Simulation summary

crystal; space group; case; method; remark; result
PbZnSeTe; P3m1; 2D sheet, 3 layers; rVV10; doubtful; ionization potential 5.0 eV
Hf₂Zr₇TiZn₁₀; I4mm; -; PET-OMat-S (machine-learned potential); -; volume 18 Å³ per atom
Co₂SnGe; P2₁/c; -; DFT (PBEsol); -; elastic Debye temperature 363.1 K
AgCu3; P4/mmm; (110) surface, 3.8 Å film; EAM (force field); -; surface energy 1.2 J/m²
Sc₂SbTe; P6₃/mmc; (112̄0) surface plane, 6.1 Å film; HSE12s; -; density of states within about 0.2 eV of the Fermi level 0.507 states/eV per atom
NbNi₈; -; (100) slab, about 11 Å thick ({110} on the underlying cubic axes), with Pd for the outermost Ni; HSE06 hybrid DFT; -; "density of states within about 0.2 eV of the Fermi level 0.275 states/eV per atom; spin polarisation near the Fermi level -25.82 %; largest spin moment on one atom 0.827 μB"
Ti₄NiZn; P4/mmm; (110) surface plane, 6.3 Å film; DFT (PBEsol); -; work function 4.1 eV
Au₂CuZn₄; R3̄m; (0001) surface plane, 13.6 Å film; r²SCAN+SOC; -; work function 4.2 eV
BaPtAuBiSb; P2₁/m; (010) surface plane, 4.8 Å film; r²SCAN+D3(BJ)+SOC; -; density of states within about 0.2 eV of the Fermi level 0.460 states/eV per atom
FeCo2Ga; Fm-3m; Sn substituting for Fe, 1 in 8; PBEsol+DMFT; -; "largest lasting moment of a d shell in the paramagnet 2.613 μB; largest instantaneous moment of a d shell 2.811 μB"
CaRhP; P2₁3; -; r2SCAN meta-GGA; -; density of states within about 0.4 eV of the Fermi level 0.283 states/eV per atom
CaTa₂O₆ (calcium metatantalate); C2/m; (010) surface plane, 3.8 Å film; MACE-MPA-0+D3(BJ) (machine-learned potential); -; surface energy 1.0 J/m²